With r2SCAN on r2SCAN+rVV10 geometries, we obtain for a surface Ti atom (bonded to 5 O, and to F of the adsorbate; 1.6 Å below the adsorbate-free surface's top heavy atom) beside reacted HF (split into F (on Ti) and H (on O)) on TiO2(001) (anatase, hydroxylated, terminal OH at 4.7 nm⁻²) (surface coverage 0.78 nm⁻²) (remark: the real surface's full reconstruction is left out; other products may be lower) a Bader charge on Ti in the ground state of 2.36 e and a Bader atomic charge q(Ti) in the core-hole final state, hole charge counted of 2.15 e.

Calculations on an O atom (bonded to 1 In, 1 Ga and 1 Zn; to 1 In, 1 Ga and 2 Zn without the defect; 3.37 Å from the defect) at interstitial H (charge -1; as a hydroxyl; nearest metals Zn at 2.5 Å, Zn at 2.6 Å, In at 2.8 Å, Ga at 2.9 Å and Zn at 3.1 Å) in low-density amorphous InGaZnO4 (5.24 g/cm³) with r2SCAN (remark: not checked against measurements; a learned potential made the glass; the structure isn't a minimum in HSE06; metals trap two of the electrons, and in HSE06 such forms are almost never as stable as charge +1; without the cell's charged background, about 0.2 eV higher per unit of positive charge; with the core hole its sign may differ) yield an initial-state contribution to the O 1s binding energy shift from the average over O atoms in the defect-free film of 0.20 eV and an initial-state contribution to the O 1s binding energy shift, referenced to the same atom with no defect present of -0.48 eV.

Calculations on the reaction Ru(CH2CHCHCH2)(PhEt)* → Ru(PhEt)* + CH2CHCHCH2* on Ru(0001) precovered with 10.1 H per nm² (1.59 nm² cell, PhEt: ethylbenzene) with harmonic transition-state theory on rev-vdW-DF2 (remark: this method missed its lab check on clean surfaces' barriers; an adsorbate's ring lies on the surface, and has nearly left its metal; the barrier may be far too high, as the path may not begin at the reactant's lowest pose; the search may have missed a lower arrangement of the layer; the saddle is mainly another motion than the bond's breaking; may be too fast, as any rise to the separated fragments isn't counted) yield a log10 k_f(200 °C) in s⁻¹ of -4.3, a log10 k_f(300 °C) in s⁻¹ of -1.0 and a log10 k_f(400 °C) in s⁻¹ of 1.3.

With r2SCAN+rVV10//rev-vdW-DF2, we obtain for the reaction CH2C(CH)NH2* → CH2C(CH)NH* + H* on Al/Cu-terminated θ-CuAl2(101) (remark: not checked against measurements; the surface itself rearranges; a pose that displaces a surface atom is lower) a surface reaction energy ΔE, each adsorbate in its own cell of -0.18 eV.

With HSE06 on r2SCAN+rVV10 geometries, we obtain for wurtzite ZnO alloyed with Na and Ga at 8.33% and 8.33% of the cation sites, respectively (fully relaxed, one Zn40Na4Ga4O48 SQS, uniform switching through the layered hexagonal (P6_3/mmc) structure) (remark: not checked against measurements) a switching barrier E_b of 93.1 meV per formula unit.

With HISS, we obtain for Si on Hf's site near the interface of monoclinic HfO2(001) on amorphous SiO2 (0.4 Å into monoclinic HfO2 from interface 2, site bonded to 7 O) (remark: one site in one model; involves a charge at which the stack's own anions bond to each other; the same calculation in HSE06 missed its lab check) a trap level E_t(+2/0) above E_V of monoclinic HfO2 of 1.82 eV.

Calculations on an O atom (bonded to 2 In and 1 Ga; 2.84 Å from the defect) at an O vacancy holding one H (charge +1; as H on metal; the missing O was bonded to 2 In and 2 Ga; nearest metals Ga at 1.9 Å, In at 2.3 Å, Ga at 2.4 Å, In at 2.5 Å and Ga at 3.4 Å) in amorphous indium gallium oxide with an atomic In:Ga ratio of 3:1 with r2SCAN (remark: not checked against measurements; a learned potential made the glass; the structure isn't a minimum in HSE06; includes a lasting rearrangement of the glass; without the cell's charged background, about 0.2 eV higher per unit of positive charge; with the core hole its sign may differ) yield an initial-state contribution to the O 1s binding energy shift from the average over O atoms in the defect-free film of 0.00 eV and an initial-state contribution to the O 1s binding energy shift, referenced to the same atom with no defect present of 0.10 eV.

With DD-r2SCAN, we obtain for iron replacing hafnium in ordered Hf0.5Zr0.5O2 (Pc, #7) (N↑ − N↓ equivalent to 4 μB at q = +2 and 5 μB at q = +1, higher-lying local minimum at q = +1) (remark: the same atoms are lower as another defect; a lower electronic state was found; from an extrapolated curve; such values missed their lab check) an E_rel (q = +2, from the q = +1 geometry) of 0.96 eV and a Huang–Rhys factor in charge state +2, starting from the geometry of charge state +1 of 22.

With r2SCAN+rVV10, we obtain for initially bare m-WO3(001) after adsorption of 3.7 HBr/nm² (A = 1.08 nm² per surface cell) a valence band maximum of the slab's upper half relative to vacuum of -7.69 eV and a LUMO energy of the top half of the slab with respect to the vacuum level of -6.62 eV.

With ωB97X-D3(BJ), we obtain for the reactant-complex minimum on the gas-phase potential energy surface for the protolysis HfCl4 + CH3C(O)OH → Hf(CH3C(O)O)Cl3 + HCl (spin singlet) a S − ΣS(free reactants) at 298 K, 1 bar of -155.0 J/(mol K) and a q_Hirshfeld (first reactant fragment) of -0.22 e.

Calculations on the reaction MoF5(g) + 13/4 SiH2I2(g) → MoSi2(s) + 5/4 SiF4(g) + 13/2 HI(g) with RPBE//rev-vdW-DF2 (remark: this method missed its lab check, putting depositions too far uphill) yield an electronic contribution to the reaction energy of -2.53 eV, a reaction free energy at 200 °C with each gas at 1 bar of -4.36 eV, a reaction free energy at 300 °C with each gas at 1 bar of -4.69 eV and a reaction free energy at 400 °C with each gas at 1 bar of -5.02 eV.

With r2SCAN, we obtain for Ag impurity diffusion in bulk bcc-Mo (remark: this method missed its lab check) a relative energy of substitutional Ag, referenced to the most stable Ag state there of 0.00 eV and a relative energy of the substitutional Ag–vacancy pair on Mo sites, referenced to the most stable Ag state there of 2.56 eV.

Calculations on a single Os atom adsorbed on Pt(111) with RPBE (remark: the same calculation in r2SCAN+rVV10 missed its lab check on metal adatoms) yield an adsorption energy referenced to the isolated gas-phase atom (negative if bound) of -4.720 eV.

With optB86b-vdW on r2SCAN geometries, we obtain for Ru on Si's site in ZrSi2 (Cmcm) (the lowest of the inequivalent sites, rich limits set by the pure elements or spontaneous vacancies, ignoring other compounds) (remark: not checked against measurements) a Ru impurity formation energy in the Zr-rich limit, referenced to bulk Ru of -0.23 eV and a Ru impurity formation energy in the Si-rich limit, referenced to bulk Ru of 0.77 eV.

Calculations on the complex formed by lithium at an interstitial site and lithium replacing gallium in monoclinic gallium(III) oxide (charge 0, spin 1/2, on the Ga site with 4 O at a mean 1.84 Å, about C1 symmetry, nucleus: Li with 4 O at 1.79 to 2.10 Å, 1 Li at 2.24 Å and 1 Ga at 2.54 Å, part of the defect, 1.9 Å from the atom with the most spin) with r2SCAN on HSE06 geometries (remark: a lower, rearranged state exists) yield an isotropic HFCC of ⁷Li of -2.16 MHz, a lithium-7 axial hyperfine parameter (A∥ − a_iso)/2 of 2.89 MHz, a C_Q(⁷Li) of -0.28 MHz and a N↑ − N↓ in the atom's Voronoi cell of -0.001 electrons.

Calculations on an In atom (bonded to 5 O; 3.89 Å from the defect) at an O vacancy with one H 3.6 Å away (charge -1; as H on metal; the missing O was bonded to 3 In and 1 Zn; the metals nearest to the vacant site are In at 1.7 Å, In at 2.0 Å, In at 2.3 Å, In at 3.5 Å and In at 3.9 Å) in a-InGaZnO (In:Ga:Zn = 10:1:1) with r2SCAN (remark: such values missed their lab check, which had only other elements; a learned potential made the glass; it may ionize in a larger cell; metals trap two of the electrons, and in HSE06 such forms are almost never as stable as charge +1; the sign means little, as η is near 1) yield a ¹¹⁵In NMR quadrupolar coupling parameter C_Q of 121 MHz and a η (EFG) of 0.94.

Calculations on the recoil ejection of SiBr from the surface of H/Si(100)-(2×1) (1 H per dimer atom, then H → Br at 6.8 nm⁻²) (entire SiBr fragment knocked perpendicularly away from the surface, initially held by 3 Si–Si bonds with its Si atom 2.10 Å lower than the highest atom, lateral cell area 1.18 nm², 0 K) with HSE06 on r2SCAN geometries (remark: the same calculation in r2SCAN missed its lab check on differences between elements' cohesive energies) yield a rigid separation energy of neutral SiBr from the surface (no atoms relaxed) of 6.18 eV.

Calculations on an ordered monolayer of the carboxylic acid C12H24O3 (R-COOH → RCOO* + ½ H2, R = 11-hydroxyundecyl) on clean iridium (111) surface (surface density 3.93 molecules per nm², 1 in each cell) with BEEF-vdW on rev-vdW-DF2 geometries (remark: this kind of calculation missed its lab check; such changes were mostly too negative) yield a work function change upon coating of -2.95 eV.

Calculations on perovskite-type CaTiO3 with 2 Bi and 1 vacancy, both on the Ca sublattice, per 8 formula units (lowest-energy configuration found, zero stress, space group Pm, pseudocubic axes with a ≤ b ≤ c) with PBEsol (remark: not checked against measurements; the perovskite cell's tilts and polarity may come from its cation order) yield a mean octahedron–anion–octahedron bond angle of 154.1 degrees and a greatest deviation of any interaxial angle from 90° of 1.1 degrees.

Calculations on a single S atom adsorbed on Nb(110) with r2SCAN+rVV10 (remark: not checked against measurements) yield an adsorption energy referenced to the isolated gas-phase atom (negative if bound) of -6.798 eV.

With rev-vdW-DF2, we obtain for an ordered monolayer of the carboxylic acid C13H26O2 (R-COOH → RCOO* + H*, R = dodecyl, H* on a surface anion) on unpassivated (0001) face of hexagonal La2O3 (surface density 4.99 molecules per nm², 2 in each cell) (remark: includes a rearrangement of the surface) a tail gauche bond count of 0 per cell, an avg. no. of bonds to substrate of 4 per molecule and a mean d(O_mol–La_surf) of 2.73 Å.

With r2SCAN+rVV10, we obtain for the reaction SiH3* + H* → SiH4(g) (recombinative desorption) at an adatom and the nearest rest atom (N-SiH3 and In-H) on otherwise H-covered InN(0001)-(2×2) N-adatom surface (lateral cell area of 1.30 nm²) (remark: this method missed its lab check on barriers; a structure isn't fully relaxed; the reference surface relaxed to a lower form) an overall activation energy, largest rise from any state to a later one, with desorption included of 3.22 eV.

Calculations on silver replacing silicon in beta-silicon nitride (P6_3/m, #176) (charge +1, spin 2, about Cs symmetry, nucleus: Si with 4 N at 1.69 to 1.74 Å, 3.6 Å from the atom with the most spin, mean of 2 alike) with PBEsol on HSE06 geometries (remark: the ground state is unsure; the isotropic part lacks core polarization) yield an A_iso(²⁹Si) of 3.56 MHz and a ²⁹Si anisotropic hyperfine parameter b (with A∥ = a + 2b) of 0.15 MHz.

With r2SCAN on r2SCAN+rVV10 geometries, we obtain for intact adsorbed GaMe3 on a-Si2N2O terminated by NH2 (1.7 nm⁻²), OH (3.4 nm⁻²) and NH (3.4 nm⁻²) (surface coverage 0.85 nm⁻²) (remark: one small patch, and a learned potential made the glass; the surface is metastable, as it has a lower form) an adsorbate-induced vacuum level shift relative to the adsorbate-free surface of 0.38 eV.

With HSE06 ΔSCF on r2SCAN+rVV10 geometries, we obtain for an N atom (in C8H25N4Sn; bonded to 2 C and Sn; one of 2 alike) of reacted Sn(NMe2)4 (turned into C8H25N4Sn (with H from the slab, on Hf and O)) on hydroxylated m-HfO2(-111) termination (per nm²: 2.3 terminal OH, 2.3 μ-OH, 2.3 H2O) (surface coverage 0.76 nm⁻²) (remark: not checked against measurements; other products may be lower) a XPS chemical shift of N 1s relative to nitrogen bonded to 2 C and Sn in gaseous tetrakis(dimethylamino)tin of -0.88 eV.

Calculations on adsorbed MoOBr on the Si-terminated (110) surface of Mo3Si at a preadsorbed Si coverage of 17.7 atoms nm⁻² (lateral cell area: 1.35 nm²) with RPBE//rev-vdW-DF2 (remark: the same calculation in rev-vdW-DF2 missed its lab check on clean surfaces; the surface itself rearranges; the search may have missed a lower arrangement of the layer) yield an adsorption energy ΔE_ads (exothermic negative) of -4.14 eV and a ΔE_ads relative to the clean surface (positive = weaker adsorption) of -0.17 eV.

Calculations on the etch step (*O)SiF3 + HF(g) + NH3(g) → *OH + NH3(g) + SiF4(g) (HF breaking the last Si-O back bond, with NH3 as the proton's relay; once the site has reacted with 2 HF) on α-quartz SiO2(10-10) with 7.6 × 10¹⁴ vicinal silanols cm⁻² (1.31 nm² slab model) with HSE06-D3(BJ)//r2SCAN+rVV10 (remark: not checked against measurements) yield an energy of reaction for infinitely separated reactants and products of -0.07 eV, a reaction energy ΔE at the most favourable site found (isolated reactants to isolated products) of -0.24 eV and a final-state energy relative to the separated reactants (products still adsorbed) of -1.12 eV.

With HSE06, we obtain for cobalt replacing aluminum in Al7BN8 (Cm, #8) (ordered alloy, 4b site with 4 N nearest neighbors at an average distance of 1.90 Å, chemical potentials set to those of the pure elements) (remark: a hybrid suits this metal reservoir poorly; not checked against measurements) a formation energy for E_F in the middle of the band gap of 3.15 eV, a thermodynamically stable charge state at E_F = E_VBM + E_g/2 of -1 e, a formation energy at the VBM for charge state +3 of 1.25 eV, a formation energy at the VBM for charge state +2 of 1.71 eV, a formation energy at the VBM for charge state 0 of 3.73 eV and a formation energy at the VBM for charge state -1 of 5.68 eV.

With r2SCAN molecular dynamics, we obtain for one impact of a neutral 50 eV Ar atom on bare MgO(100) (incident along the normal, aimed at a point 0.1 Å from the highest Mg atom, on a line that passes 0.10 Å from Mg at the top and 0.09 Å from O 2.1 Å below the top, slab at 0 K, depths below the host's highest atom, negative above it) (remark: one trajectory, not a mean) a projectile depth after 28 fs of -0.76 Å, a projectile depth after 69.4 fs of -0.81 Å, a projectile depth after 112.9 fs of -2.07 Å, a projectile depth after 148.3 fs of -3.40 Å, a projectile depth after 165.2 fs of -4.07 Å and a projectile depth after 200.7 fs of -5.44 Å.

With r2SCAN+rVV10, we obtain for the reaction O-H* + WF6 → O-WF5* + HF (first ligand exchange) on OH-covered bixbyite Y2O3(111), bridging OH site density 3.1 per nm² (lateral cell area of 1.94 nm²) (remark: not checked against measurements; a more strongly bound state lies off this path) a reactant adsorption energy (negative if bound) of -3.33 eV.

With G0W0@ωB97X-D3(BJ)//ωB97X-D3(BJ), we obtain for gaseous CoOI2 (name: diiodooxocobalt) (remark: not checked against measurements; a ground state's spin is unsure) an ionisation energy of occupied level 7, counted from the highest, degenerate levels grouped of 10.7 eV, an ionisation energy of occupied level 8, counted from the highest, degenerate levels grouped of 10.8 eV, an ionisation energy of occupied level 9, counted from the highest, degenerate levels grouped of 10.9 eV, an ionisation energy of occupied level 10, counted from the highest, degenerate levels grouped of 11.4 eV, an ionisation energy of occupied level 11, counted from the highest, degenerate levels grouped of 11.6 eV and an ionisation energy of occupied level 12, counted from the highest, degenerate levels grouped of 11.7 eV.

With HSE06 on r2SCAN geometries, we obtain for an O atom (neighbours Ga at 1.84 Å (which has 3 O), Ga at 1.86 Å (4 O), Zn at 2.02 Å (4 O); 2.68 Å from the defect) at an O vacancy holding one H (charge 0; as H on metal; the missing O was bonded to 2 Ga and 2 Zn; nearest metals Ga at 1.8 Å, Zn at 1.8 Å, Zn at 2.5 Å, Ga at 2.6 Å and Zn at 3.3 Å) in a-InGaZnO (In:Ga:Zn = 1:1:4) (remark: not checked against measurements; a learned potential made the glass; it may ionize in a larger cell; this form is never the stable one in HSE06) a ¹⁷O Fermi contact term of -55.3 MHz, a principal ¹⁷O hyperfine coupling constant of smallest magnitude of -42.2 MHz, a ¹⁷O hyperfine principal value (intermediate in magnitude) of -42.7 MHz and a principal ¹⁷O HFCC (largest in magnitude) of -80.8 MHz.